Calculated properties

With mBEEF, we obtain for K2Ba2AsP (P-4m2) an energy of mixing ΔE_mix (reference states: KBaP and KBaAs, both in space group F-43m) of 1.607 meV atom⁻¹.